Task: estimate the r2SCAN+rVV10 result for tetragonal KTlBr2 in #123.
Answer: ⟨q_Bader⟩(K) 0.84 e, ⟨q_Bader⟩(Tl) 0.65 e and ⟨q_Bader⟩(Br) -0.75 e

Q: What does DFT-r2SCAN give for orthorhombic SrCaPt in #62?
A: The electron occupation of the 5d subshell per platinum atom is 9.6 and the occupied Pt 5d band center relative to the Fermi level is -2.94 eV.

Q: What does DFT-r2SCAN give for monoclinic Ca3Rh2Ge4 in #12?
A: The plasma frequency ωp is 3.09 eV, the r.m.s. Fermi speed is 3.84 ×10⁵ m/s, the interconnect figure of merit ρλ is 21.0 ×10⁻¹⁶ Ω m², the plasma frequency along the direction where it is lowest is 2.31 eV, the largest principal value of ωp is 3.46 eV and the ρλ along the most favorable axis is 17.2 ×10⁻¹⁶ Ω m².

Task: estimate the DFT-r2SCAN result for orthorhombic LiZn(CO3)(OH) in #31.
Answer: electron effective mass along b 0.51 m0, electron m* (∥ a) 0.55 m0 and c-axis electron effective mass 0.68 m0